When the band of the symmetric N-H stretch of NH2 bonded to Si (2 modes per cell) at the reacting site after the step N-H* + HfCl4 → N-HfCl3* + HCl on α-cristobalite SiO2(101) with 4.9 NH2 per nm² (1.6 nm² cell) is calculated with HSE06-D3(BJ) (remark: one of several forms of this termination; the product may have lower forms), the average length of the bonds undergoing the stretching vibration is 1.012 Å.